Formula & Space group & Case & Theory & Remark & net magnetic moment μ [μB per atom] & experiment \\
\hline
Co5B2 & C2/c & - & HSE06 & - & 1.25 & - \\
β-O & - & -2% (0001) biaxial strain & r2SCAN+D3(BJ) & - & 1.00 & - \\
orthorhombic NaVF$_{3}$ & Imma & - & PBEsol & - & 0.60 & - \\
monoclinic Co$_{2}$Pt$_{2}$Cu$_{3}$ & C2/m & - & vdW-DF & - & 0.54 & - \\
tetragonal Mn$_{4}$NiIn$_{5}$ & P4/mmm & - & r2SCAN & - & 1.50 & - \\
hexagonal Mn$_{3}$Si & P6$_{3}$/mmc & - & HISS & not the ground state & 2.51 & - \\
tetragonal GdCuOSe & P4/nmm & - & r2SCAN & - & 1.75 & - \\
CrRhNi2 & F222 & -2.4% biaxial strain in the (001) plane & LAK & - & 0.21 & - \\
tetragonal Fe$_{3}$Co$_{4}$Si & I4/mmm & - & r2SCAN & - & 1.94 & - \\
MnNi6Zn & P4/mmm & - & PBEsol & - & 0.64 & - \\
hexagonal PuSi$_{2}$ & P6/mmm & - & HISS & not the ground state & 1.56 & - \\
tetragonal Mn$_{2}$Pd$_{3}$Al & P4mm & (101)-layered antiferromagnetic order & MS-PBEl & - & 0.00 & - \\
PuF3 & P63/mmc & +2.4% uniaxial strain along [11-20] & LDA & - & 1.25 & - \\
VPd3 & Pm-3m & +3% uniaxial strain along [001] & PBEsol & - & 0.31 & - \\
Mn3Ge & Pm-3m & -3% uniaxial strain along [001] & PBEsol & - & 1.26 & unstrained Mn3Ge (D0_22, I4/mmm): saturation moment per atom 0.23 μB (298 K, composition Mn3.4Ge) \\
MnIrCoSn & F-43m & - & WC & - & 1.25 & - \\